compound, space group, case, method, result
InGa4As4Sb, Cm, "(010) surface, 4.1 Å film", DFT-HSE06, surface formation energy 0.46 J/m2
Zr6AlO, R-3, "neutral Al vacancy, 32-atom cell", DFT-r2SCAN, D(E) averaged from about 0.4 eV below to about 0.4 eV above E_F 0.935 states/eV per atom